| Formula | System | Theory | Remark | Result |
|---|---|---|---|---|
| aqueous cleavage of the Si-F bond of Si(OSiH3)(OH)2-F (a cluster model of fluorinated SiO2) by acid hydrolysis with H3O⁺ | 3 extra explicit H2O, [etchant] = 1 M, associative pathway | ωB97M-V/C-PCM//B3LYP-D4 | this method missed its lab check; probably too high, as the hydronium must stay beside the bond | Gibbs energy of the reactant complex relative to the separated reactants (25 °C) 41.8 kJ/mol; Gibbs energy of the first transition state relative to the separated reactants (Si-O forms, 25 °C) 75.6 kJ/mol; Gibbs energy of the first intermediate relative to the separated reactants (adduct, 25 °C) 72.1 kJ/mol; Gibbs energy of the second transition state relative to the separated reactants (H transfer, 25 °C) 101.5 kJ/mol; Gibbs energy of the second intermediate relative to the separated reactants (adduct, 25 °C) 96.0 kJ/mol; Gibbs energy of the third transition state relative to the separated reactants (Si-F breaks and H transfer, 25 °C) 114.0 kJ/mol |
| Ge-H oxidation of the Ge model cluster GeH(GeH3)2-H by HO2⁻(aq) | one-step oxidation pathway at c_etchant = 1 M, model with 2 additional explicit H₂O | PBE0-D3(BJ)/SMD//B3LYP-D4 | this method missed its lab check | Gibbs energy of the reactant complex relative to the separated reactants (25 °C) 26.9 kJ/mol; Gibbs energy of the transition state relative to the separated reactants (Ge-O forms, H-O forms, Ge-H breaks and O-O breaks, 25 °C) 115.0 kJ/mol; Gibbs energy of the product complex relative to the separated reactants (25 °C) -333.4 kJ/mol |
| aqueous-phase Si-Si bond-breaking reaction of HF with Si(SiH3)(SnH3)(OH)-SiH3 (a model compound for SiGeSn) | 3 extra explicit H2O, [etchant] = 1 M, associative pathway | ωB97M-V/C-PCM//B3LYP-D4 | this method missed its lab check | Gibbs energy of the reactant complex relative to the separated reactants (25 °C) 27.4 kJ/mol; Gibbs energy of the first transition state relative to the separated reactants (Si-F forms and 2 H transfers, 25 °C) 65.0 kJ/mol; Gibbs energy of the intermediate relative to the separated reactants (adduct, 25 °C) 52.3 kJ/mol; Gibbs energy of the product complex relative to the separated reactants (25 °C) -78.8 kJ/mol |
| Ti–O bond-breaking reaction of Ti(OH)3-OTi(OH)3 (TiO2 cluster model) in water with NH2OH as the O-nucleophile | explicit solvation by 3 extra waters, 1 molar etchant, direct channel, not via an adduct | ωB97M-V/SMD//B3LYP-D4 | this method missed its lab check; includes the metal's uptake of water; the metal may hold too few waters; forms with a further bridge, which can be much lower, were left out | Gibbs energy of the reactant complex relative to the separated reactants (25 °C) 4.3 kJ/mol; Gibbs energy of the product complex relative to the separated reactants (25 °C) 41.0 kJ/mol |
| ethylenediamine-assisted hydrolysis of the Si–O bond in Si(OH)2F-OSi(OH)3 (SiO2 cluster model) in aqueous solution | 3 extra explicit H2O, [etchant] = 1 M, associative pathway | r²SCAN-D4/SMD//B3LYP-D4 | this method missed its lab check | Gibbs energy of the reactant complex relative to the separated reactants (25 °C) -35.5 kJ/mol; Gibbs energy of the first transition state relative to the separated reactants (Si-O forms and H transfer, 25 °C) 4.3 kJ/mol; Gibbs energy of the intermediate relative to the separated reactants (adduct, 25 °C) -20.1 kJ/mol; Gibbs energy of the second transition state relative to the separated reactants (Si-O breaks and H transfer, 25 °C) 12.8 kJ/mol; Gibbs energy of the product complex relative to the separated reactants (25 °C) -17.5 kJ/mol |
| aqueous cleavage of the Si-Si bond of SiH3-SiH3 (a cluster model of silicon) by HF with HCl | adduct-free direct pathway, 1 M etchant as a preformed complex, 3 added explicit waters | LC-ωPBE-D3(BJ)/SMD//B3LYP-D4 | this method missed its lab check | Gibbs energy of the reactant complex relative to the separated reactants (25 °C) 30.1 kJ/mol; Gibbs energy of the transition state relative to the separated reactants (Si-F forms, Si-Si breaks and 2 H transfers, 25 °C) 123.8 kJ/mol; Gibbs energy of the product complex relative to the separated reactants (25 °C) -55.0 kJ/mol |
| aqueous-phase rupture of the Sn–O linkage in Sn(OH)3-OSn(OH)3, a cluster mimicking SnO2, by HF2⁻ in the presence of NH4⁺ | 3 more waters included explicitly, 1 mol dm⁻³ etchant with its components already associated, metal first takes up the new ligand | ωB97M-V/SMD//B3LYP-D4 | this method missed its lab check; includes the metal's uptake of water; the metal may hold too few waters; forms with a further bridge, which can be much lower, were left out | Gibbs energy of the reactant complex relative to the separated reactants (25 °C) -53.5 kJ/mol; Gibbs energy of the first transition state relative to the separated reactants (Sn-F forms and H transfer, 25 °C) -37.3 kJ/mol; Gibbs energy of the first intermediate relative to the separated reactants (with the bond whole and a new group other than water on the metal, 25 °C) -100.5 kJ/mol; Gibbs energy of the second transition state relative to the separated reactants (Sn-F forms and 2 H transfers, 25 °C) -55.8 kJ/mol; Gibbs energy of the second intermediate relative to the separated reactants (with the bond whole and a new group other than water on the metal, 25 °C) -128.3 kJ/mol; Gibbs energy of the third transition state relative to the separated reactants (Sn-O breaks, 25 °C) -74.1 kJ/mol |
| acid hydrolysis of the Si–C bond in the low-k organosilicate cluster model Si(OH)2F-CH3 by aqueous H3O⁺ | 3 extra explicit H2O, [etchant] = 1 M, associative pathway | r²SCAN-D4/SMD//B3LYP-D4 | this method missed its lab check; probably too high, as the hydronium must stay beside the bond | Gibbs energy of the reactant complex relative to the separated reactants (25 °C) 25.7 kJ/mol; Gibbs energy of the first transition state relative to the separated reactants (Si-O forms, 25 °C) 65.2 kJ/mol; Gibbs energy of the intermediate relative to the separated reactants (adduct, 25 °C) 63.8 kJ/mol; Gibbs energy of the second transition state relative to the separated reactants (Si-C breaks and 2 H transfers, 25 °C) 175.6 kJ/mol; Gibbs energy of the product complex relative to the separated reactants (25 °C) -53.3 kJ/mol |
| Ga-P bond-breaking step in wet etching of GaP (modeled by the Ga(OH)2(H2O)-PH2 cluster) by liquid water | hydrolyzed in pure water, 2 more waters included explicitly | r²SCAN-D4/SMD//B3LYP-D4 | this method missed its lab check; includes the metal's uptake of water; the metal may hold too few waters | Gibbs energy of the reactant complex relative to the separated reactants (25 °C) -14.3 kJ/mol; Gibbs energy of the first transition state relative to the separated reactants (H transfer, 25 °C) 39.3 kJ/mol; Gibbs energy of the intermediate relative to the separated reactants (with the bond whole and no new group other than water on the metal, 25 °C) 11.0 kJ/mol; Gibbs energy of the product complex relative to the separated reactants (25 °C) -12.8 kJ/mol |
| the aqueous cleavage of the Ge-O bond of GeH3-OH by F⁻ | 3 further explicit waters, etchant at 1 mol/L, associative path | PBE0-D3(BJ)/SMD//B3LYP-D4 | this method missed its lab check | Gibbs energy of the reactant complex relative to the separated reactants (25 °C) 25.3 kJ/mol; Gibbs energy of the intermediate relative to the separated reactants (adduct, 25 °C) 41.9 kJ/mol; Gibbs energy of the product complex relative to the separated reactants (25 °C) 42.1 kJ/mol |
| aqueous acid attack by H3O⁺ on cluster-modeled GeO2 (GeCl2(OH)-OGeH3) with hydrolytic Ge-O bond rupture | 3 extra explicit H2O, [etchant] = 1 M, associative pathway | ωB97M-V/C-PCM//B3LYP-D4 | this method missed its lab check | Gibbs energy of the reactant complex relative to the separated reactants (25 °C) 37.3 kJ/mol; Gibbs energy of the first transition state relative to the separated reactants (Ge-O forms, 25 °C) 54.8 kJ/mol; Gibbs energy of the first intermediate relative to the separated reactants (adduct, 25 °C) 60.5 kJ/mol; Gibbs energy of the second intermediate relative to the separated reactants (adduct, 25 °C) 56.9 kJ/mol; Gibbs energy of the third intermediate relative to the separated reactants (adduct, 25 °C) 53.5 kJ/mol; Gibbs energy of the fourth transition state relative to the separated reactants (Ge-O breaks, 25 °C) 63.8 kJ/mol |
| reaction of the H2PO4⁻ anion with Ge(OH)3–OGe(OH)3 (model compound for GeO2) that cleaves the Ge–O linkage in water | 3 extra explicit H2O, [etchant] = 1 M, associative pathway | LC-ωPBE-D3(BJ)/SMD//B3LYP-D4 | this method missed its lab check | Gibbs energy of the reactant complex relative to the separated reactants (25 °C) -13.3 kJ/mol; Gibbs energy of the first transition state relative to the separated reactants (Ge-O forms, 25 °C) 7.0 kJ/mol; Gibbs energy of the first intermediate relative to the separated reactants (adduct, 25 °C) -6.7 kJ/mol; Gibbs energy of the second transition state relative to the separated reactants (H transfer, 25 °C) 24.7 kJ/mol; Gibbs energy of the second intermediate relative to the separated reactants (adduct, 25 °C) 19.8 kJ/mol; Gibbs energy of the product complex relative to the separated reactants (25 °C) -4.3 kJ/mol |
| aqueous cleavage of the Si-N bond of SiCl(OH)2-NHSiH3 (a cluster model of nitride with leftover Cl) by HF2⁻ | 3 further explicit waters, etchant at 1 mol/L | ωB97M-V/SMD//B3LYP-D4 | this method missed its lab check | Gibbs energy of the reactant complex relative to the separated reactants (25 °C) 7.1 kJ/mol; Gibbs energy of the product complex relative to the separated reactants (25 °C) -55.4 kJ/mol |
| aqueous oxidation of the Si-Si bond of SiH3-SiH3 (a cluster model of silicon) by H2O2 with HF | one-step oxidation by 1 molar preassociated etchant with 3 added explicit waters | r²SCAN-D4/SMD//B3LYP-D4 | this method missed its lab check | Gibbs energy of the reactant complex relative to the separated reactants (25 °C) 27.9 kJ/mol; Gibbs energy of the transition state relative to the separated reactants (2 Si-O bonds form, Si-Si breaks, O-O breaks and 4 H transfers, 25 °C) 85.9 kJ/mol; Gibbs energy of the product complex relative to the separated reactants (25 °C) -468.8 kJ/mol |
| aqueous reaction of HF with Si(NHSiH3)3–NH2 (a molecular model of silicon nitride) to cleave the Si–N linkage | 3 extra explicit H2O, [etchant] = 1 M, associative pathway | r²SCAN-D4/SMD//B3LYP-D4 | this method missed its lab check | Gibbs energy of the reactant complex relative to the separated reactants (25 °C) -3.2 kJ/mol; Gibbs energy of the first transition state relative to the separated reactants (Si-F forms, 25 °C) 13.8 kJ/mol; Gibbs energy of the intermediate relative to the separated reactants (adduct, 25 °C) -46.3 kJ/mol; Gibbs energy of the second transition state relative to the separated reactants (Si-N breaks, 25 °C) -21.5 kJ/mol; Gibbs energy of the product complex relative to the separated reactants (25 °C) -56.0 kJ/mol |
| reaction of the F⁻ anion with Y(OH)2(H2O)–OY(OH)2(H2O) (model compound for Y2O3) that cleaves the Y–O linkage in water | 3 added explicit waters, c(etchant) = 1 mol/L, via initial addition of the new group to the metal | ωB97M-V/C-PCM//B3LYP-D4 | this method missed its lab check; includes the metal's uptake of water; the metal may hold too few waters; forms with a further bridge, which can be much lower, were left out | Gibbs energy of the reactant complex relative to the separated reactants (25 °C) -109.7 kJ/mol; Gibbs energy of the first transition state relative to the separated reactants (Y-F forms, 25 °C) -53.1 kJ/mol; Gibbs energy of the intermediate relative to the separated reactants (with the bond whole and a new group other than water on the metal, 25 °C) -146.2 kJ/mol; Gibbs energy of the second transition state relative to the separated reactants (Y-O breaks, 25 °C) -53.0 kJ/mol; Gibbs energy of the product complex relative to the separated reactants (25 °C) -44.6 kJ/mol |
| the aqueous cleavage of the Si-B bond of SiH2(OH)-BH3⁻ (a cluster model of boron-doped silicon) by HF2⁻ | 3 further explicit waters, etchant at 1 mol/L, direct path with no adduct | DLPNO-CCSD(T)/CBS//B3LYP-D4 plus ωB97M-V/SMD solvation | this method missed its lab check; continuum solvation is poor at so high a charge | Gibbs energy of the reactant complex relative to the separated reactants (25 °C) 26.1 kJ/mol; Gibbs energy of the first transition state relative to the separated reactants (H transfer, 25 °C) 122.1 kJ/mol; Gibbs energy of the intermediate relative to the separated reactants (with the bond whole, 25 °C) 55.4 kJ/mol; Gibbs energy of the second transition state relative to the separated reactants (Si-F forms and Si-B breaks, 25 °C) 61.6 kJ/mol; Gibbs energy of the product complex relative to the separated reactants (25 °C) -94.9 kJ/mol |
| aqueous cleavage of the Si-C bond of Si(OH)3-C≡CH (a cluster model of a low-k film, as made or after a plasma) by water | extra explicit H2O: 3, medium: pure water, mechanism: associative | DLPNO-CCSD(T)/CBS//B3LYP-D4 plus ωB97M-V/SMD solvation | this method missed its lab check | Gibbs energy of the reactant complex relative to the separated reactants (25 °C) 12.9 kJ/mol; Gibbs energy of the first transition state relative to the separated reactants (Si-O forms and 2 H transfers, 25 °C) 95.5 kJ/mol; Gibbs energy of the intermediate relative to the separated reactants (adduct, 25 °C) 86.6 kJ/mol; Gibbs energy of the second transition state relative to the separated reactants (Si-C breaks and 2 H transfers, 25 °C) 117.9 kJ/mol; Gibbs energy of the product complex relative to the separated reactants (25 °C) -47.2 kJ/mol |
| silicon–chlorine bond scission in Si(OH)3-Cl on reaction with HF2⁻ under aqueous conditions | 3 extra explicit H2O, [etchant] = 1 M, associative pathway | DLPNO-CCSD(T)/CBS//B3LYP-D4 plus ωB97M-V/SMD solvation | this method missed its lab check | Gibbs energy of the reactant complex relative to the separated reactants (25 °C) 7.0 kJ/mol; Gibbs energy of the first transition state relative to the separated reactants (Si-F forms and H transfer, 25 °C) 30.2 kJ/mol; Gibbs energy of the intermediate relative to the separated reactants (adduct, 25 °C) -3.4 kJ/mol; Gibbs energy of the second transition state relative to the separated reactants (Si-Cl breaks, 25 °C) 1.2 kJ/mol; Gibbs energy of the product complex relative to the separated reactants (25 °C) -63.5 kJ/mol |
| the aqueous cleavage of the Si-O bond of Si(CH2Cl)(OH)2-OSiH3 (a cluster model of a low-k film or a silane's monolayer) by acid hydrolysis with H3O⁺ | 3 further explicit waters, etchant at 1 mol/L, associative path | ωB97M-V/C-PCM//B3LYP-D4 | this method missed its lab check; probably too high, as the hydronium must stay beside the bond | Gibbs energy of the reactant complex relative to the separated reactants (25 °C) 39.0 kJ/mol; Gibbs energy of the intermediate relative to the separated reactants (adduct, 25 °C) 85.4 kJ/mol; Gibbs energy of the second transition state relative to the separated reactants (Si-O breaks and H transfer, 25 °C) 92.8 kJ/mol; Gibbs energy of the product complex relative to the separated reactants (25 °C) 59.4 kJ/mol |
| Ge-Ge bond-breaking attack of OH⁻(aq) on the GeH2F-GeH3 cluster model of germanium | 3 extra explicit H2O, [etchant] = 1 M, associative pathway | PBE0-D3(BJ)/SMD//B3LYP-D4 | this method missed its lab check | Gibbs energy of the reactant complex relative to the separated reactants (25 °C) 34.7 kJ/mol; Gibbs energy of the first intermediate relative to the separated reactants (adduct, 25 °C) 1.1 kJ/mol; Gibbs energy of the second intermediate relative to the separated reactants (with the bond broken and a new group on the center, 25 °C) 61.2 kJ/mol; Gibbs energy of the third transition state relative to the separated reactants (H transfer, 25 °C) 75.5 kJ/mol; Gibbs energy of the product complex relative to the separated reactants (25 °C) 4.8 kJ/mol |
| wet-chemical Si-Ge bond oxidation in SiGe (Si(GeH3)(OH)2-GeH3 cluster) by aqueous H2O2 containing HCl | +3 explicit H2O, [preassociated etchant] = 1 M, stepwise oxidation | LC-ωPBE-D3(BJ)/SMD//B3LYP-D4 | this method missed its lab check | Gibbs energy of the reactant complex relative to the separated reactants (25 °C) 9.4 kJ/mol; Gibbs energy of the first transition state relative to the separated reactants (Si-O forms and H transfer, 25 °C) 58.0 kJ/mol; Gibbs energy of the intermediate relative to the separated reactants (adduct, 25 °C) 52.9 kJ/mol; Gibbs energy of the second transition state relative to the separated reactants (Ge-O forms, Si-Ge breaks, O-O breaks and H transfer, 25 °C) 109.9 kJ/mol; Gibbs energy of the product complex relative to the separated reactants (25 °C) -465.4 kJ/mol |
| Si(NH2)3-NHSiH3 + NH4⁺/HF2⁻ reaction in water (Si–N cleavage, silicon nitride cluster model) | associative reaction path, 1 M etchant as a preformed complex, 3 added explicit waters | LC-ωPBE-D3(BJ)/SMD//B3LYP-D4 | this method missed its lab check | Gibbs energy of the reactant complex relative to the separated reactants (25 °C) 5.6 kJ/mol; Gibbs energy of the first transition state relative to the separated reactants (Si-F forms, 25 °C) 16.5 kJ/mol; Gibbs energy of the first intermediate relative to the separated reactants (adduct, 25 °C) -36.8 kJ/mol; Gibbs energy of the second intermediate relative to the separated reactants (adduct, 25 °C) -11.6 kJ/mol; Gibbs energy of the third transition state relative to the separated reactants (H transfer, 25 °C) 4.1 kJ/mol; Gibbs energy of the third intermediate relative to the separated reactants (adduct, 25 °C) 3.9 kJ/mol |
| neutral aqueous hydrolysis of Ge(OH)3-F at the Ge–F bond | extra explicit H2O: 3, medium: pure water, mechanism: associative | PBE0-D3(BJ)/SMD//B3LYP-D4 | this method missed its lab check | Gibbs energy of the reactant complex relative to the separated reactants (25 °C) 6.7 kJ/mol; Gibbs energy of the first transition state relative to the separated reactants (Ge-O forms, 25 °C) 20.9 kJ/mol; Gibbs energy of the first intermediate relative to the separated reactants (adduct, 25 °C) 3.1 kJ/mol; Gibbs energy of the second intermediate relative to the separated reactants (adduct, 25 °C) 14.2 kJ/mol; Gibbs energy of the third transition state relative to the separated reactants (Ge-F breaks, 25 °C) 36.9 kJ/mol; Gibbs energy of the product complex relative to the separated reactants (25 °C) 13.1 kJ/mol |